Computed values

Compound & Symmetry & Functional & Remark & Formation energy from the elements [eV per atom] & experiment \\
\hline
CaCuBi & P6_3mc, No. 186 & DFT-r2SCAN & doubtful: it relaxed to a cell whose proportions differ from the given one's by over 8% & -0.57 & - \\
NiAu4Ag & P4/mmm, No. 123 & r2SCAN+rVV10 & - & 0.01 & - \\
CuS2 & R-3m, No. 166 & vdW-DF-C09 & doubtful: it includes the strain energy of another functional's geometry & -0.28 & - \\
Ti7Fe6 & R-3m, No. 166 & SevenNet-0 (machine-learned potential) & - & -0.33 & - \\
TiO2(B) & - & SevenNet-l3i5 (machine-learned potential) & - & -3.06 & TiO2 (phase not stated): formation enthalpy -944.7 kJ/mol, or -3.264 eV/atom (298 K) \\
Sr2In2O5 & C2/m, No. 12 & SevenNet-0 (machine-learned potential) & - & -2.10 & - \\
Ba4Zn3CdO4S4 & Cm, No. 8 & SevenNet-0+D3(BJ) (machine-learned potential) & - & -1.82 & - \\
VRu3 & P6_3/mmc, No. 194 & DFT-HSE06 & doubtful: it includes the strain energy of another functional's geometry & -0.13 & - \\
IrAl3 & Cmcm, No. 63 & MS-B86bl & doubtful: it includes the strain energy of another functional's geometry & -0.65 & - \\
Hf3TaSe4Te4 & Cm, No. 8 & MACE-MPA-0 (machine-learned potential) & doubtful: it includes the strain energy of another functional's geometry & -0.96 & - \\
UFe2Si2 & I4/mmm, No. 139 & SOGGA & - & -0.60 & - \\
KPbF2Br & Cmcm, No. 63 & SCAN+rVV10 & doubtful: it includes the strain energy of another functional's geometry & -2.37 & - \\
ordered Sr0.7Ca0.3 & C2/m, No. 12 & vdW-DF-C09 & doubtful: it includes the strain energy of another functional's geometry & 0.08 & - \\
La3NiIn3Ge2 & P-62m, No. 189 & optPBE-vdW & doubtful: it includes the strain energy of another functional's geometry & -0.64 & - \\
Sc2Cu2Sn & P4/mbm & N12 & - & -0.45 & - \\
HfTi5V2N4 & Pm, No. 6 & r2SCAN+D3(BJ)-ATM+SOC & - & -1.35 & - \\